PtO2 in P63mc, sheet, 2 layers by HSE06@PBE -> VBM depth below vacuum 8.12 eV
Al2As2Ga2InP3 in Cm, monoclinic by r2SCAN (remark: doubtful: it includes the strain energy of another functional's geometry) -> enthalpy of formation -0.53 eV atom⁻¹
Al2AsGa2P3 in Amm2, orthorhombic, neutral P-on-As antisite defect (P_As), 32-atom supercell, elemental reference states by rSCAN (remark: doubtful: it includes the strain energy of another functional's geometry) -> formation energy E_f -0.26 eV
Sr2HfZrO6 in I4/m, (100) surface, 11.6 Å film by MACE-MPA-0+D3(BJ) (machine-learned potential) -> surface energy per unit area 1.42 J/m²
Mo4S6SeTe in Pm, Br substituting for S (site 5 of 6), 1 in 12 by LDA (remark: doubtful: it includes the strain energy of another functional's geometry) -> energy of substitution 1.36 eV
Al2Ga3InN6 in P31m, trigonal by PBE -> conduction-band effective mass 0.21 mₑ
Al2GaN3 in Cmc2_1, orthorhombic, C incorporated on the N sublattice (C_N) (next to 2 Al and 2 Ga), on 1 of 18 sublattice sites by SCAN (remark: doubtful: it includes the strain energy of another functional's geometry) -> energy of substitution 4.52 eV
Ge2Si2TiZr in F222, orthorhombic by LDA -> D(E) averaged from about 0.4 eV below to about 0.4 eV above EF 0.377 states/eV per atom
C54 Al2Ru, Hg incorporated on the Al sublattice (Hg_Al), on 1 of 16 sublattice sites by PBE -> energy of substitution 2.74 eV
Co2NiSi5Ti in Imm2, orthorhombic, neutral Si vacancy (V_Si) (next to 3 Co, 1 Ni and 6 Si), 36-atom supercell by PBEsol -> D(E) averaged from about 0.4 eV below to about 0.4 eV above EF 0.430 states/eV per atom
TaWMoN3 in P3m1 by PBE -> D(E) averaged from about 0.4 eV below to about 0.4 eV above EF 0.471 states/eV per atom
HgO2Zn in P3m1, trigonal by PET-OMat-S+D3(BJ) (machine-learned potential) -> volume per atom 14.7 Å3/atom
(110) B1 indium mononitride surface, film 9.9 angstroms in thickness by PBEsol -> WF 4.42 eV
S3Se3TiZr2 in R3, rhombohedral, two-dimensional (2D) nanosheet, 2-layer by LDA (remark: doubtful: the gap is so narrow that the bands may be crossed or inverted) -> calculated band gap 0.05 eV
(010) B2FeNi surface in Pmn2_1, orthorhombic, film 10.2 angstroms in thickness by PBEsol (remark: doubtful) -> average nearest-neighbor distance 1.940 angstrom, geometric slab thickness excluding atomic radii 9.058 angstrom, minimum nearest-neighbour distance 1.809 angstrom
(0001) tin(IV) oxide surface in P3_221, trigonal, film 6.3 angstroms in thickness by PBEsol -> calculated band gap 1.38 eV; vs experiment: bulk SnO2 (P42/mnm): band gap = 3.62 eV (300 K)